crystal & symmetry & case & method & remark & result \\
\hline
gaseous CuO2 & - & name: copper dioxide & ωB97M-V//ωB97X-D3(BJ) & the doublet is spin-contaminated, so the true gap may differ much; a ground state's spin is unsure & electronic energy of the doublet relative to the quartet 0.08 eV \\
the gas-phase dissociative ionization e⁻ + InH2F → InH2 + F⁺ + 2 e⁻ & - & - & B2GP-PLYP-D3(BJ)//ωB97X-D3(BJ) & not checked against measurements & 0 K thermochemical threshold energy 22.44 eV \\
lone Cu adatom on the Ag-alloyed Mo(110) surface, with Ag in 25% of top-layer sites & - & - & r2SCAN+rVV10 & not checked against measurements; the added element's arrangement is assumed & Ea for hopping along the fast-diffusion direction 0.591 eV; activation barrier for atomic exchange between the adatom and the surface layer 0.526 eV \\
MgAl2O4 spinel & Fd-3m & Ga on Mg's site & r²SCAN & - & unpaired-spin count for q = +1 0.0; unpaired-spin count for q = 0 1 \\
orthorhombic CaPtSb & Pnma & r²SCAN meta-GGA geometry, axes labelled c, a, b from longest to shortest & LAK & - & Fermi velocity averaged over the Fermi surface 6.10 ×10⁵ m/s \\
gaseous AlMe2(iPr) & - & name: isopropyldimethylaluminium & ωB97M-V without VV10//ωB97X-D3(BJ) & not checked against measurements & average static electronic dipole polarizability 13.5 Å³ \\
a-In–Ga–Zn–O with cation ratio In:Ga:Zn = 3:1:2 & - & O atom (bonded to 2 In and 1 Ga; 2.72 Å from the defect) at an O vacancy holding one H (charge -1; as H on metal; the missing O was bonded to 2 In and 1 Ga; nearest metals Ga at 1.8 Å, In at 2.2 Å, In at 2.4 Å, Ga at 3.4 Å and Zn at 3.5 Å) & LAK on r2SCAN geometries & such values missed their lab check; a learned potential made the glass; it may ionize in a larger cell; metals trap two of the electrons, and in HSE06 such forms are almost never as stable as charge +1 & C_Q(¹⁷O) 4.61 MHz \\
monoclinic HfO2 & P21/c & interstitial Hf, charge +3, spin 1/2, about C1 symmetry, nucleus: Hf with 7 O at 2.02 to 2.38 Å and 1 Hf at 2.56 Å, part of the defect and with the most spin & r2SCAN on HSE06 geometries & - & local spin population from Voronoi analysis 0.347 electrons \\
gaseous RuO2(OH)2 & - & name: dihydroxodioxoruthenium & ωB97X-D3(BJ) & - & zero point energy (ZPE) 0.981 eV; harmonic wavenumber of the lowest-frequency vibration 232 1/cm; maximum harmonic vibrational wavenumber 3843 1/cm \\
the reaction CCHCHCHC* → CCHCHCC* + H* on Al/Ni-terminated NiAl(110) & - & - & optB88-vdW//rev-vdW-DF2 & not checked against measurements & reaction energy for separately adsorbed reactants and products 0.74 eV \\
bare Si(100), with buckled dimers (p(2×2)) & - & reaction AlMe3 → AlMe2* + Me* (dissociative adsorption), 1.18 nm² supercell & r2SCAN+rVV10 & this method missed its lab check on barriers; no saddle was found & activation barrier (from the start of the path) 0.00 eV \\
beta-Ga2O3 & C2/m & vacancy of O next to a vacancy of O, charge +2, on the O site with 3 Ga at 1.84 to 1.94 Å, atom: O with 4 Ga at 1.93 to 2.10 Å, 2.5 Å from the defect & r²SCAN & the vacancy's electrons may be shared out unevenly & O Bader charge q (ground state) -1.30 e; Δq_Bader(O) relative to the pristine bulk 0.01 e \\